Formula & Symmetry & Functional & Remark & Formation energy from the elements [eV atom⁻¹] \\
\hline
IrB2 & Pmmn, #59 & DFT-r2SCAN & - & -0.11 \\
BaInSn4 & Immm & WC & doubtful: it includes the strain energy of another functional's geometry & -0.36 \\
Cs2NaBi & P63/mmc & DFT-PBEsol & - & -0.41 \\
InHCl2 & P2_1/m, #11 & rev-vdW-DF2 & - & -0.74 \\
Mg5Zn3S8 & Pm & DFT-HSE06 & - & -1.31 \\
Ag2CuPTe4 & I-4 & LAK & doubtful: it includes the strain energy of another functional's geometry & -0.03 \\
Bi2InSe4 & Pbam, #55 & AM05 & doubtful: it includes the strain energy of another functional's geometry & -0.35 \\
Hg5PbS4Se2 & P3m1, #156 & BEEF-vdW & - & -0.10 \\
VMoB3 & C2/m & MACE-MPA-0 (machine-learned potential) & - & -0.60 \\
Sn3Tl5 & P4/mmm, #123 & DFT (LDA) & - & 0.01 \\
Mo3Ti5C2N2 & C2, #5 & PET-MAD-S 1.6 (machine-learned potential) & - & -0.86 \\
MoLuO4 & I4_1/amd, #141 & DFT-PBEsol & - & -2.54 \\